Computed values

| formula | system | functional | remark | E_seg^FS (substitutional site in bulk Ru → most stable site on either fracture surface, negative = bound) [eV] |
|---|---|---|---|---|
| Y at the (10-11)[1-210] symmetric tilt grain boundary in hcp Ru | one solute atom per 0.66 nm² | r2SCAN meta-GGA | not checked against measurements | -3.63 |